{"compound": "ScCo2ZnGe2", "space_group": "P-3m1", "method": "DFT (r2SCAN)", "magnitude of the Co quadrupole coupling constant [MHz]": 27.2, "highest nuclear quadrupole resonance frequency of cobalt [MHz]": 5.83, "principal EFG component Vzz at the Zn site [×10²¹ V/m²]": 5.27, "quadrupole asymmetry parameter for zinc": 0.06, "magnitude of the Zn quadrupole coupling constant [MHz]": 15.5, "highest nuclear quadrupole resonance frequency of zinc [MHz]": 4.66}